First-principles data

At the LAK on r2SCAN geometries level, a Ga atom (bonded to 5 O; 3.74 Å from the defect) at an O vacancy holding one H (charge -1; as H on metal; the missing O was bonded to 3 Ga; nearest metals Ga at 1.5 Å, Ga at 1.6 Å, Ga at 2.1 Å, Ga at 2.7 Å and Ga at 3.4 Å) in a-In–Ga–Zn–O with cation ratio In:Ga:Zn = 1:4:1 (remark: such values missed their lab check; a learned potential made the glass; metals trap two of the electrons, and in HSE06 such forms are almost never as stable as charge +1) shows a ⁷¹Ga NMR quadrupolar coupling parameter C_Q of 16.2 MHz.
At the PBEsol + Boltzmann transport with a constant mean free path level, WNiP in #189 (r2SCAN-relaxed structure) (remark: the same calculation in r2SCAN missed its lab check) shows an apparent carrier conc. n_Hall at 295 K (from magnitude of avg. RH) of 1.31 ×10²² cm⁻³ and a Hall mobility per nm of mean free path at 295 K of 3.07 cm² V⁻¹ s⁻¹.
According to scalar-relativistic Hartree-Fock, the isolated neutral N–Ru diatomic system (zero of energy at infinitely separated atoms, lowest electronic state obtained) (remark: not checked against measurements) has a pair potential V(r) at r = 0.15 Å of 10111.7 eV, a pair potential V(r) at r = 0.2 Å of 5958.0 eV, a pair potential V(r) at r = 0.25 Å of 3749.3 eV, a pair potential V(r) at r = 0.3 Å of 2450.5 eV, a pair potential V(r) at r = 0.35 Å of 1663.2 eV and a pair potential V(r) at r = 0.4 Å of 1170.9 eV.
At the rev-vdW-DF2 level, the reaction Ti(C2H5)Cl3* + H* → TiCl3* + C2H6* on Al-terminated γ-TiAl(110) (remark: this method puts whole depositions too far uphill) shows a reaction energy at infinite separation of the adsorbed species of 0.24 eV.
According to r2SCAN on HSE06 geometries, Ge on Si's site next to interstitial Fe in diamond cubic Si in Fd-3m (charge +1, spin 3/2, about Cs symmetry, nucleus: Si with 4 Si at 2.33 to 2.35 Å, 4.8 Å from the atom with the most spin) has a spin density integrated over the atom's Voronoi cell of 0.030 electrons.
According to r2SCAN+rVV10, Ir-for-Mo substitution in a freestanding 2H-phase MoTe2 monolayer (remark: not checked against measurements) has an E_f (q = 0, fcc Ir and bcc Mo references) of 1.69 eV.
At the ωB97M-V//r2SCAN+rVV10 level, aniline adsorbed on hydroxylated monoclinic ZrO2(-111), with 4.5 bridging OH per nm² (0.75 intact molecules per nm²) (remark: not checked against measurements; a bond of the surface opens) shows a ΔE_ads (negative means binding) of -1.59 eV.
According to HSE06 hybrid DFT, a substitutional magnesium impurity at the silicon site (MgSi) in α-quartz silica in #154 (total magnetic moment 1 μB for q = +1 and 0 μB for q = 0) (remark: it has rearranged away from the named sites; the same atoms are lower as another defect; such values missed their lab check) has an emission FWHM at 0 K for electron capture in charge state +1 of 0.67 eV.
According to r2SCAN+rVV10//rev-vdW-DF2, the reaction CH2CC* → CHCC* + H* on Si-terminated TaSi2(10-12) (remark: not checked against measurements; the surface itself rearranges) has a reaction energy at infinite separation of the adsorbed species of -0.23 eV.
According to ωB97M-V//ωB97X-D3(BJ), gaseous GeF2(NH2)⁺ (cation of: amidodifluorogermanium) has a ground-state multiplicity of 1.
According to CCSD(T)//ωB97X-D3(BJ), the electron-induced ion-pair dissociation of gaseous RuH(CO)3 into CO⁺ and RuH(CO)2⁻ (remark: not checked against measurements) has a thermochemical threshold Eth(0 K) of 13.58 eV.
According to r2SCAN+rVV10, Zr(NMe2)4 adsorbed on hydroxylated bixbyite Y2O3(111), with 3.1 bridging OH per nm² (0.52 intact molecules per nm²) has a distortion energy of the surface on adsorption of 1.66 eV, a ΔE_def of the adsorbate of 2.83 eV, an interaction energy between the distorted adsorbate and distorted surface of -7.08 eV and an adsorption energy contribution from nonlocal vdW correlation of -1.05 eV.
According to ωB97X-D3(BJ), the product complex of the gas-phase reaction NH3 + Si(OH)3(Si(OH)3) → SiH(OH)3 + Si(OH)3(NH2) (singlet; second reactant: a molecular model of an oxygen vacancy, which is an Si-Si bond; surface modeled: silica) has a distance between the Si and N atoms that become bonded in the reaction of 1.72 Å and a Mayer bond order of the Si–N bond formed in the reaction of 1.13.
At the PBEsol ΔSCF on r2SCAN+rVV10 geometries level, a surface O atom (bonded to H and 2 Al, and to In of the adsorbate; donating 2 H bonds to O; level with the adsorbate-free surface's top heavy atom; one of 2 alike) beside intact adsorbed InCl3 on hydroxylated α-Al2O3(0001), with 15.3 bridging OH per nm² (coverage 0.73 per nm²) (remark: its lab check passed, but had no case like this) shows an O 1s core ionization energy (relative to the vacuum level of the surface with no adsorbate, calibrated using one experimental peak) of 535.92 eV and a ΔEB(O 1s) relative to the substrate line of 1.58 eV.
According to ωB97M-V//PBE0-D3(BJ), gaseous B(NMe2) has a spin multiplicity of the ground state of 1.
According to ωB97M-V//r2SCAN+rVV10, the etch reaction LaF3(s) + 3 HCl(g) → LaCl3(g) + 3 HF(g) of bulk LaF3 in P-3c1 (remark: only r2SCAN+rVV10 has a lab check's verdict) has a ΔE_overall per atom removed of 4.87 eV.
According to HSE06 on r2SCAN geometries, an O atom (bonded to 1 Ga and 2 Zn; 3.07 Å from the defect) at an O vacancy (charge 0; the missing O was bonded to 2 In and 1 Ga; nearest metals Ga at 1.8 Å, In at 1.8 Å, In at 2.7 Å, Ga at 2.9 Å and Zn at 3.3 Å) in amorphous InGaZnO4 of low density (5.53 g/cm³) (remark: such values missed their lab check; a learned potential made the glass) has a C_Q(¹⁷O) of 4.84 MHz.
According to LC-ωPBE-D3(BJ)/SMD//B3LYP-D4, the aqueous oxidation of the Ge-Ge bond of GeH(SiH3)2-GeH3 (a cluster model of SiGe) by HO2⁻ (extra explicit H2O: 3, etchant: 1 mol/L, reaction type: multistep oxidation) (remark: this method missed its lab check; ωB97M-V's barriers for Ge and SiGe are far above those from measured etch rates) has a Gibbs free energy barrier at 25 °C (largest rise from the reactants or any preceding minimum) of 152.9 kJ mol⁻¹ and a log10 of the reaction rate per bond in 1/s from the Eyring equation at 25 °C with 1 M etchant of -14.0.
According to a collision-limit estimate on CCSD(T)//PBE0-D3(BJ), the gas-phase reaction Cu(MeCp)2 → Cu(MeCp) + MeCp (remark: not checked against measurements; a large T1 diagnostic) has an upper-bound log10 k(p→∞) at 200 °C, with k in s⁻¹ of -4.2, an upper-bound log10 k(p→∞) at 300 °C, with k in s⁻¹ of -0.1 and an upper-bound log10 k(p→∞) at 400 °C, with k in s⁻¹ of 2.8.
According to ωB97M-V/C-PCM//B3LYP-D4 with no outer waters, the conversion of aqueous [Sn(NH3)2(H2O)2]²⁺ to [Sn(NH3)3(H2O)2]²⁺ by uptake of one NH3 (remark: the same calculation in ωB97M-V/SMD missed its lab check) has a log₁₀ K_bind (25 °C) of 5.3.
According to RPBE//rev-vdW-DF2, CHCHCHC(CH)CHC* dissociation to CCHCHC(CH)CHC* + H* at the (0001) surface of ruthenium (remark: not checked against measurements) has a reaction energy at infinite separation of the adsorbed species of -0.33 eV.
According to r2SCAN meta-GGA, the hydrogen-hydrogen pair (H_i–H_i) in zinc selenide (ground-state structure at each charge state q) (remark: the pair may not be bound; not checked against measurements) has a charge-state +2 relaxation volume, Fermi level pinned to the valence band edge of 32.5 Å³, a ΔV_rel (q = +2, EF = EC) of 53.5 Å³, a lower bound over defect orientations of the formation energy change per unit tensile biaxial strain in the (001) plane, charge +2, Fermi level at VBM of -119 meV/%, a biaxial strain coefficient of the defect formation energy ((001) plane, tensile positive), highest value over all orientations, charge state +2, Fermi energy at the valence-band edge of -92 meV/%, a dE_f/dε for uniaxial stress ∥ [110] (ε > 0 in tension, q = +2, EF = E_VBM, min. over orientations) of -77 meV/% and a formation energy change per unit tensile strain under [110] uniaxial stress, highest value over orientations, q = +2, EF at the valence band maximum of -42 meV/%.
At the r2SCAN meta-GGA level, an In atom (bonded to 5 O; 3.41 Å from the defect) at interstitial H (charge +1; as a hydroxyl; nearest metals Ga at 2.5 Å, Zn at 2.6 Å, Zn at 2.6 Å, Zn at 2.7 Å and Zn at 2.7 Å) in a-In–Ga–Zn–O with cation ratio In:Ga:Zn = 1:3:2 (remark: not checked against measurements; a learned potential made the glass; without the cell's charged background, about 0.2 eV higher per unit of positive charge; with the core hole its sign may differ) shows an In 1s binding energy shift in the initial-state approximation, relative to the In mean in the pristine film of 0.39 eV and an initial-state In 1s core-level shift (CLS) from the same atom's binding energy in the pristine structure of 0.05 eV.
According to HSE06+rVV10 on r2SCAN+rVV10 geometries, single Ga adatom on a free-standing pristine 1T-HfS2 monolayer (remark: the same calculation in r2SCAN+rVV10 missed its lab check; may not be converged) has an ETS − E_free atom for penetration through the sheet of 2.10 eV.
At the ωB97M-V/SMD//B3LYP-D4 level, the first transition state for cleavage of the Si–O bond in the SiO2 cluster model Si(OSiH3)(OH)2-OSiH3 by NH2O⁻ in aqueous solution (3 further explicit waters, etchant at 1 mol/L, associative path; at this point: Si-O forms) shows a Wiberg bond order (WBO) of the silicon–oxygen bond to the leaving group of 0.68, an intrinsic atomic orbital (IAO) charge on the Si center of 1.88 e, an IAO partial charge of the leaving oxygen atom of -1.02 e and a forming-bond Si–O Wiberg index of 0.19.
At the r2SCAN meta-GGA level, the Σ37 (610)[001] symmetric tilt grain boundary in fcc Au (remark: not checked against measurements; a lower structure may exist) shows a work of separation of 1.71 J/m^2.
At the rev-vdW-DF2 level, POF3* dissociation to PF2O* + F* at the (111) surface of iridium (remark: not checked against measurements) shows a reaction energy at infinite separation of the adsorbed species of -0.60 eV.
At the r2SCAN+rVV10 level, Pd single atom on a free-standing 1H-MoS2 monolayer with a single O-for-S substitution in the top S layer (adatom arriving from the upper side, at its relaxed position) shows an electrons lost by Pd according to Bader charge analysis of 0.24 e, a m_Hirshfeld(Pd) of 0.00 Bohr magnetons, a total spin moment of the cell of 0 Bohr magnetons, a d_min(Pd–S) of 2.25 Å and a d_min(Pd–Mo) of 2.85 Å.
At the harmonic transition-state theory on optB88-vdW//rev-vdW-DF2 level, the reaction Ti(CH3CH(CH3)O)4* → Ti(CH3CH(CH3)O)3(CH3C(CH3)O)* + H* on Si-terminated C54-TiSi2(111) (remark: the same calculation in rev-vdW-DF2 missed its lab check on barriers; DFT didn't follow the whole path) shows a base-10 logarithm of the forward reaction rate constant in s⁻¹ at 200 °C of 2.4, a base-10 logarithm of the forward reaction rate constant in s⁻¹ at 300 °C of 4.2, a base-10 logarithm of the forward reaction rate constant in s⁻¹ at 400 °C of 5.5, a log10 of the reverse rate constant in s⁻¹ at 300 °C, per site at unit coverages of 9.1 and a log10 of the fraction of gas-phase collisions with the surface that lead to reaction at 300 °C of -0.1.
According to ωB97M-V//ωB97X-D3(BJ), the gas-phase dissociation MgH(NEtMe)⁺ → Mg(NEtMe) + H⁺ (remark: not checked against measurements) has a ΔE_diss(0 K) of 9.40 eV.
According to ωB97M-V//ωB97X-D3(BJ), gaseous WF2Cl3 (name: trichlorodifluorotungsten) (remark: not checked against measurements) has a vertical ionization potential of 9.38 eV, an adiabatic ionization energy of 8.81 eV, a vertical electron affinity of 2.79 eV, an electron affinity E(optimized neutral) − E(optimized anion) of 3.20 eV and a vertical detachment energy (VDE) of the anion of 3.62 eV.
According to r2SCAN meta-GGA, the vacancy-magnesium pair (VN–MgGa) in gallium nitride (ground-state structure at each charge state q) (remark: not checked against measurements) has a relaxation volume of the defect with charge 0 of 0.3 Å³, a formation energy sensitivity to equibiaxial tensile strain in the (001) plane for the defect with charge 0, ∂E_form/∂ε of -4 meV/% and a ∂E_form/∂ε for [100] uniaxial loading with free lateral relaxation, tensile strain positive, charge 0 of -1 meV/%.